Simulation summary

rhombohedral NbLa3O6 in R-3c by DFT-PBE => formation enthalpy -2.98 eV atom⁻¹
orthorhombic TaNiS2 in Pnma, spin-restricted by DFT-r2SCAN => elastic shear modulus 65.9 GPa, Young's modulus (Y) 166 GPa